1. bare Mo(110), C atom (in CH3; bonded to 3 H, and to 3 Mo of the surface) of reacted AlMe2(OiPr) (split into C4H10AlO (on Mo) and CH3 (on Mo)), coverage 0.89 per nm²: r²SCAN on r²SCAN+rVV10 geometries (remark: other products may be lower) Bader charge of C (ground state) -0.59 e, Bader charge of C (with the core hole, counting its charge) -1.29 e, adsorbate's gain of Bader electrons with the core hole (which overstates the charge transfer) 0.62
2. pseudomorphic osmium on nickel (111), 1 monolayer: r²SCAN+rVV10 (remark: the program warned about an electronic state) work function 5.54 eV, shortest distance from the first layer to substrate Ni 2.56 Å, Bader charge per atom of the first layer -0.08 e, magnitude of the top layer's Hirshfeld spin moment per atom 0.06 μB, top layer's d-band centre relative to the Fermi level -2.32 eV
3. amorphous In-Ga-Zn oxide (In:Ga:Zn = 4:2:3), O atom (bonded to 1 In and 3 Zn; 2.89 Å from the defect) at an O vacancy (charge 0; the missing O was bonded to 3 In and 1 Zn; nearest metals In at 1.8 Å, Zn at 1.8 Å, In at 2.5 Å, In at 3.1 Å and Zn at 3.6 Å): HSE06 on r²SCAN geometries (remark: such values missed their lab check; a learned potential made the glass; the sign means little, as η is near 1) quadrupole coupling C_Q of ¹⁷O -1.79 MHz
4. gas-phase dissociative ionization e⁻ + InMePh → InPh⁺ + CH3 + 2 e⁻: ωB97M-V//ωB97X-D3(BJ) (remark: not checked against measurements) thermochemical threshold energy at 0 K 8.44 eV